Formula  Symmetry  Theory  Remark  net magnetic moment μ [μB/atom]
Ag2CdGeS4  I-42m  HSE06  -  0.00
B2 SmRh  -  r2SCAN  4f moments left out  0.00